Simulation summary

When AsOFCl2 [P21/c] (pressure: 1 GPa) is calculated with rev-vdW-DF2 (remark: doubtful), the hole conductivity effective mass (directional harmonic mean) is 5.205 m_0. When C6H6IP [P21/m] (at 2 GPa) is calculated with rVV10, the hole conductivity effective mass (directional harmonic mean) is 1.612 m_0.